Calculated properties

When the (100) surface plane of RbAgO$_2$ [Cmcm] (7.0 Å slab) is calculated with PBEsol, the EA is 3.52 eV.
When the (001) surface of Ti4Ir3 [P-1] (11.7 Å film) is calculated with PBEsol, the surface energy σ is 2.21 J m⁻².
We ran r²SCAN+D3(BJ) on a Nb-on-Ta substitution (next to 6 Se) in Ta$_2$W$_2$Se$_7$Te [Pm] (doped with 25% niobium) and found that its length of lattice vector a is 5.906 Å, its b lattice parameter is 3.409 Å, its c lattice constant is 13.05 Å, its average distance from the dopant site to its 6 nearest neighbors is 2.586 Å and its per-atom volume change ΔV/V$_0$ is -0.039 %.
We ran AM05 on Ti$_2$CSi [P6$_3$/mmc] and found that its DOS within ~0.4 eV of E$_F$ is 0.370 states/eV per atom.
We ran rMS-RPBEl on an I-on-Se substitution (next to 3 Cu and 1 Hf) in Cu$_2$HfSe$_2$Te [P$\bar{1}$] (1 of 8 replaced) (remark: doubtful: it includes the strain energy of another functional's geometry) and found that its substitutional energy is 1.39 eV.
We ran SevenNet-l3i5 (machine-learned potential) on an Al-on-Ga substitution (site 2 of 6) in Ga$_6$As$_5$Sb [Pm] (1 of 24 replaced) and found that its substitutional energy is -0.32 eV.
We ran HSE06 on the (101) surface of VRh [P4/mmm] (4.3 Å film) and found that its computed E$_g$ is 0.00 eV.
When Sr$_2$CaI$_6$ [C2/m] is calculated with rVV10, the hole effective mass (harmonic mean over directions) is 0.648 mₑ.
When the (100) surface plane of ScBiS$_3$ [P2$_1$/m] (18.3 Å slab) is calculated with PET-OMat-S (machine-learned potential), the surface energy σ is 0.53 J m⁻².
When a Ta-on-Nb substitution (site 1 of 5) in Nb$_{14}$ZnSn [P4/mmm] (1 of 28 replaced) is calculated with N12, the DOS within ~0.4 eV of E$_F$ is 1.107 states/eV per atom.
When W$_3$MoC$_2$ [P2/m] is calculated with r2SCAN, the length of lattice vector a is 7.041 Å, the b lattice parameter is 3.017 Å and the c lattice constant is 7.064 Å.
We ran r2SCAN on a Bi-on-Si substitution (next to 5 Ir and 4 Ta) in TaIrSi [P2$_1$/m] (1 of 12 replaced) and found that its substitutional energy is 4.77 eV.